At the HSE06+rVV10 on r2SCAN+rVV10 geometries level, single Hf atom on freestanding pristine monolayer 1T-PtSe2 (where it lands, in a periodic sheet of 48 atoms) shows a highest occupied level relative to vacuum on the atom side of -5.76 eV and an E_LUMO − E_vac (atom side) of -4.38 eV. At the r2SCAN+rVV10 level, the reaction MoCp2H2 → C10H11Mo* + H* (by C-H scission; MoCp2H2 = bis(cyclopentadienyl)dihydridomolybdenum) on bare Pt(111) (1.07 nm² cell) (remark: this method missed its lab check on barriers; its electronic state is in doubt; the adsorbed molecule has a nearly broken bond) shows an activation barrier from the adsorbed state of 0.82 eV. According to rev-vdW-DF2, breakdown of Ir(CH2CHCH2)(CO) already adsorbed on iridium (211) into Ir(CH2CHCH2)* and CO* has a transition-state Ir–C bond length for the bond being broken of 2.38 Å, a magnitude of the TS imaginary frequency with the slab atoms held fixed of 180 cm-1, a net Bader charge on the adsorbate in the activated complex of -0.01 e and a ZPVE correction to the forward barrier height of 0.03 eV. According to RPBE + dilute-defect thermodynamics with r2SCAN vibrations, the Ta self-interstitial in Ta2Si (No. 140) (in an open site, not as a dumbbell, lowest such form found) (remark: not checked against measurements) has a log10 of the equilibrium defect concentration per lattice site at 400 °C in the stoichiometric crystal of -55.0, a log10 of the equilibrium defect site fraction (per lattice site) at 400 °C, 0.2 at.% Si excess of -59.7 and a log10 of the equilibrium defect site fraction (per lattice site) at 400 °C, 0.2 at.% Ta excess of -48.4.